With LDA, we obtain for a two-dimensional (2D) nanosheet of SnMgO2 [Aem2, orthorhombic] (thickness 1 layer) a cleavage energy E_cl of 0.4 J/m^2.

With PBE+D3(BJ), we obtain for a two-dimensional (2D) nanosheet of InGaSe2 [P-3m1, trigonal] (thickness 1 layer) a cleavage energy E_cl of 0.3 J/m^2.

With PBE+D3(BJ), we obtain for a sheet of gamma-InSe [R3m] (2 layers) a cleavage energy E_cl of 0.3 J/m^2.

Calculations on a two-dimensional (2D) nanosheet of YBr [P-3m1, trigonal] (thickness 1 layer) with r²SCAN+D3(BJ) yield a cleavage energy E_cl of 0.2 J/m^2.

With PBE+D3(BJ), we obtain for a two-dimensional (2D) nanosheet of Cu2WS2Se2 [Fmm2, orthorhombic] (number of layers: 2) a cleavage energy E_cl of 0.5 J/m^2.

Calculations on a two-dimensional (2D) nanosheet of TiSSe [P3m1, trigonal] (number of layers: 4) with PBE+D3(BJ) yield a cleavage energy E_cl of 0.6 J/m^2.

With optB88-vdW, we obtain for a sheet of alpha-GeSe [Pnma] (3 layers) (remark: doubtful) a cleavage energy E_cl of 0.5 J/m^2.

With PBE+D3(BJ), we obtain for a two-dimensional (2D) nanosheet of Mo2S3Se [Cm, monoclinic] (thickness 1 layer) a cleavage energy E_cl of 0.5 J/m^2.

Calculations on a sheet of CdTeMoO6 [P-421m] (2 layers) with PET-OMat-S+D3(BJ) (machine-learned potential) yield a cleavage energy E_cl of 0.5 J/m^2.

With PBE+D3(BJ), we obtain for a two-dimensional (2D) nanosheet of In2PBr [Pmn21, orthorhombic] (number of layers: 2) a cleavage energy E_cl of 0.2 J/m^2.

With LDA, we obtain for a two-dimensional (2D) nanosheet of SnSSe [P3m1, trigonal] (number of layers: 2) a cleavage energy E_cl of 0.2 J/m^2.

With rev-vdW-DF2, we obtain for a two-dimensional (2D) nanosheet of BN [Fmm2, orthorhombic] (number of layers: 2) a cleavage energy E_cl of 0.4 J/m^2.

With rVV10, we obtain for a sheet of 2H-WTe2 [P63/mmc] (3 layers) a cleavage energy E_cl of 0.5 J/m^2.

Calculations on a two-dimensional (2D) nanosheet of Hf2ZrS5Te [Cm, monoclinic] (thickness 1 layer) with PBE+D3(BJ) yield a cleavage energy E_cl of 0.4 J/m^2.

Calculations on a sheet of NaSbSeTe [Pmn21] (1 layer) with PBE+D3(BJ) yield a cleavage energy E_cl of 0.5 J/m^2.

Calculations on a two-dimensional (2D) nanosheet of TaSnS4 [P2/m, monoclinic] (number of layers: 2) with optB88-vdW yield a cleavage energy E_cl of 0.5 J/m^2.

Calculations on a two-dimensional (2D) nanosheet of 1T-HfSe2 [P-3m1, trigonal] (number of layers: 2) with CHGNet 0.3.0+D3(BJ) (machine-learned potential) yield a cleavage energy E_cl of 0.5 J/m^2.

With PET-MAD-S 1.6+D3(BJ) (machine-learned potential), we obtain for a two-dimensional (2D) nanosheet of InGaSSe [R3m, rhombohedral] (number of layers: 3) a cleavage energy E_cl of 0.3 J/m^2.

With r²SCAN+D3(BJ), we obtain for a two-dimensional (2D) nanosheet of MoTe4Br [P-1, triclinic] (thickness 1 layer) a cleavage energy E_cl of 0.3 J/m^2.

With r²SCAN+rVV10, we obtain for a two-dimensional (2D) nanosheet of brucite H2MgO2 [P-3m1, trigonal] (number of layers: 2) a cleavage energy E_cl of 0.6 J/m^2.

With PBE+D3(BJ), we obtain for a two-dimensional (2D) nanosheet of As2Te3 [C2/m, monoclinic] (thickness 1 layer) a cleavage energy E_cl of 0.6 J/m^2.

With PBE+D3(BJ), we obtain for a two-dimensional (2D) nanosheet of ZrSnSe4 [P2/m, monoclinic] (thickness 1 layer) a cleavage energy E_cl of 0.4 J/m^2.

With LDA, we obtain for a two-dimensional (2D) nanosheet of SnSb2Te4 [R-3m, rhombohedral] (thickness 1 layer) a cleavage energy E_cl of 0.3 J/m^2.

Calculations on a two-dimensional (2D) nanosheet of 1T-SnSe2 [P-3m1, trigonal] (number of layers: 2) with PET-OMat-S+D3(BJ) (machine-learned potential) yield a cleavage energy E_cl of 0.4 J/m^2.